HSE06-D3(BJ)//r2SCAN+rVV10 gives the reaction O-H* + MoO2Cl2 → O-MoO2Cl* + HCl at a full inhibitor layer of (dimethylamino)trimethylsilane (bound by SiMe3(NMe2) + H* → SiC3H9* + C2H7N; 0.7 per nm²) on SiOCH, modeled as methylated amorphous SiO2 with 2.8 Si-CH3 and 1.4 OH per nm² (1.45 nm² cell) (remark: not checked against measurements; one patch of a glass that a learned potential made; the slab may have a lower form) a transition-state level, with the zero of energy at the separated reactants of 0.54 eV, a reaction barrier from the adsorbed state of 1.20 eV, a ΔE_rxn (separated reactants → adsorbed products) of -0.08 eV and a ΔE_rxn (separated reactants → separated products) of 0.20 eV.